Calculated properties

| compound | case | functional | remark | 12 eV total electron ionisation (EI) cross-section [Å²] | 15 eV total electron ionisation (EI) cross-section [Å²] | 20 eV total electron ionisation (EI) cross-section [Å²] | 30 eV total electron ionisation (EI) cross-section [Å²] | 50 eV total electron ionisation (EI) cross-section [Å²] | 70 eV total electron ionisation (EI) cross-section [Å²] |
|---|---|---|---|---|---|---|---|---|---|
| gaseous BCl2(NH2) | name: aminodichloroborane | binary-encounter-Bethe (BEB) theory on G0W0 levels//ωB97X-D3(BJ) | not checked against measurements | 0.111 | 1.39 | 3.94 | 7.56 | 10.5 | 11.1 |
| gaseous InCl3(PH3) | name: trichloro(phosphine)indium | binary-encounter-Bethe (BEB) theory on G0W0 levels//ωB97X-D3(BJ) | not checked against measurements | 0.442 | 3.13 | 7.73 | 13.7 | 18.3 | 19.0 |